First-principles data

alpha-Si3N4 in P31c, interstitial O | r2SCAN | volume that one added O atom takes up 6.3 Å³ | change of the cell's net moment with one O atom added 0.00 μB
orthorhombic Ta4BTe8 in Pbam, oxygen in an interstitial position | r2SCAN+rVV10 | volume that one added O atom takes up 27.0 Å³ | change of the cell's net moment with one O atom added 0.00 μB
cubic CoGaSn in F-43m, oxygen in an interstitial position | r2SCAN | volume that one added O atom takes up 17.3 Å³ | change of the cell's net moment with one O atom added 0.19 μB
cubic Ti7SiN8 in Fm-3m, oxygen in an interstitial position | r2SCAN | volume that one added O atom takes up 13.9 Å³ | change of the cell's net moment with one O atom added 0.00 μB
Fe5Ge in P-3m1, interstitial O | r2SCAN | volume that one added O atom takes up 10.7 Å³ | change of the cell's net moment with one O atom added 1.16 μB
Ti2SiC MAX phase, oxygen in an interstitial position | r2SCAN | volume that one added O atom takes up 6.0 Å³ | change of the cell's net moment with one O atom added 0.00 μB
IrB in P-6m2, interstitial O | r2SCAN | volume that one added O atom takes up 15.4 Å³ | change of the cell's net moment with one O atom added 0.00 μB
tetragonal Mg3Si2 in P4/mbm, oxygen in an interstitial position | revTPSS | volume that one added O atom takes up 1.5 Å³ | change of the cell's net moment with one O atom added 0.00 μB
CuGe12Si16P3 in P1, interstitial O | r2SCAN | volume that one added O atom takes up 11.7 Å³ | change of the cell's net moment with one O atom added 0.00 μB
ZnTi4N3 in P63/mmc, interstitial O | r2SCAN | volume that one added O atom takes up 7.6 Å³ | change of the cell's net moment with one O atom added 0.00 μB
rhombohedral Pt3Ge4 in R-3m, oxygen in an interstitial position | r2SCAN | volume that one added O atom takes up 16.6 Å³ | change of the cell's net moment with one O atom added 0.00 μB
cubic CuGa5O8 in F-43m, oxygen interstitial | r2SCAN | volume that one added O atom takes up 3.0 Å³ | change of the cell's net moment with one O atom added 0.94 μB